Computed values

r2SCAN run on NbRu₂Ir (P4/mmm, #123) finished: absorption of a small sphere in water (400 to 700 nm) = 6.6 μm²/μm³, absorption of a small sphere in water (700 to 1350 nm) = 4.0 μm²/μm³
r2SCAN run on EuCrPoO6 (P-31c) finished: electrons per atom (filled shells, Po 6p) = 1.3, band centre from the Fermi level (filled shells, Po 6p) = -5.81 eV, electrons per atom (filled shells, O 2p) = 4.9, band centre from the Fermi level (filled shells, O 2p) = -3.33 eV
r2SCAN run on LiCa2AlSi2 (Ibam) finished: volume = 21.2 Å³ per atom
r2SCAN run on AgZrTiS4 (Imm2) finished: states at the Fermi level = 0.31 per eV per atom
r2SCAN run on Ca9In4N (I4/m) finished: elastic constant (C11) = 40.4 GPa, elastic constant (C12) = 35.5 GPa, elastic constant (C13) = 19.2 GPa, elastic constant (C33) = 59.5 GPa, elastic constant (C44) = 21.8 GPa, elastic constant (C66) = 19.6 GPa
r2SCAN run on LaCoGa (C2/m, #12) finished: field gradient Vzz (La) = 8.53 ×10²¹ V/m², field gradient's asymmetry (La) = 0.88, quadrupole coupling size (La) = 42.5 MHz, highest NQR line (La) = 8.35 MHz, field gradient Vzz (Co) = 8.89 ×10²¹ V/m², field gradient's asymmetry (Co) = 0.30
r2SCAN run on La₂MoTe₃O₁₂ (Pnma, #62) finished: bulk modulus = 53 GPa
r2SCAN+rVV10 run on AuGeF₆ (P1̄, #2) finished: distance to the next valence band of its spin = 0.28 eV
r2SCAN run on Mg2Pt3Ga5 (Cmc21) finished: formation energy = -0.61 eV per atom
r2SCAN+rVV10 run on LiCd₂GaSe₄ (I4̄, #82) finished: mean electron effective mass = 0.17 electron masses
r2SCAN run on AgNpTiO6 (P-31c) finished: distance to the next valence band = 0.00 eV
HSE06 run on Sr₃CdPtO₆ (R3̄c, #167) finished: calculated least direct gap = 3.95 eV, calculated band gap with spin-orbit coupling = 3.66 eV, calculated least direct gap with spin-orbit coupling = 3.72 eV
r2SCAN run on Hf₄PtGe (P4/mcc, #124) finished: mean interband ε2 from 800 to 2500 nm = 40
r2SCAN+rVV10 run on GeSi₂As₃ (C2/m, #12) finished: field gradient Vzz (Ge) = -3.34 ×10²¹ V/m², field gradient's asymmetry (Ge) = 0.45, quadrupole coupling size (Ge) = 15.8 MHz, highest NQR line (Ge) = 2.59 MHz
r2SCAN+rVV10 run on TaMoS₄ (Cm, #8) finished: field gradient Vzz (Ta) = -16.9 ×10²¹ V/m², field gradient's asymmetry (Ta) = 0.02, quadrupole coupling size (Ta) = 1298 MHz, highest NQR line (Ta) = 278 MHz, field gradient Vzz (Mo) = -6.52 ×10²¹ V/m², field gradient's asymmetry (Mo) = 0.08
r2SCAN+rVV10 run on PdSeS (P3m1, #156) finished: interband ε2 (3 eV) = 10, interband ε2 (5 eV) = 3.1
r2SCAN run on Ti₈Mo₂Rh (C2/m, #12) finished: unscreened plasma energy of free electrons = 3.05 eV, least unscreened plasma energy over polarisations = 2.80 eV, lowest plasmon = 9.62 eV, plasmonic quality −ε1/ε2 at 633 nm = 0.07, sunlight absorbed by an opaque piece = 39 %, daylight through a 10 nm film = 20 %
r2SCAN+U run on Sr3Sn2VO9 (C2/m) finished: hole mass (along b) = 6.5 m_e, hole mass (at 12° from [10−1]) = 16 m_e, hole mass (at 7° from [101]) = 40 m_e
r2SCAN+U+rVV10 run on C₁₂H₁₈MnO₁₄S₂ (P1̄, #2) finished: net magnetic moment = 0.11 μB per atom
r2SCAN run on ZrCoGe3 (Cmmm) finished: formation energy = -0.36 eV per atom
r2SCAN run on Cu₃AsSe₄ (Pmn2₁, #31) finished: mean Bader charge (Cu) = 0.44 e, mean Bader charge (As) = 0.56 e, mean Bader charge (Se) = -0.47 e
r2SCAN+rVV10 run on Cs₅Nb₂S₄Br₉ (Immm, #71) finished: field gradient Vzz (Nb) = 11.0 ×10²¹ V/m², field gradient's asymmetry (Nb) = 0.21, quadrupole coupling size (Nb) = 85.1 MHz, highest NQR line (Nb) = 14.1 MHz, field gradient Vzz (S) = 18.4 ×10²¹ V/m², field gradient's asymmetry (S) = 0.21
r2SCAN run on Y₂Mg₃Ga₂ (C2/m, #12) finished: absorption of a small sphere in water (400 to 700 nm) = 20 μm²/μm³, absorption of a small sphere in water (700 to 1350 nm) = 6.4 μm²/μm³
r2SCAN run on MgTi2Co3 (P4/mmm) (remark: metallic, and in good metals electrons carry most of the heat) finished: bulk over shear modulus = 1.36, longitudinal sound speed = 6.03 km/s, transverse sound speed = 3.67 km/s, mean sound speed = 4.06 km/s, Debye temperature = 508 K, minimum lattice thermal conductivity = 1.3 W/(m K)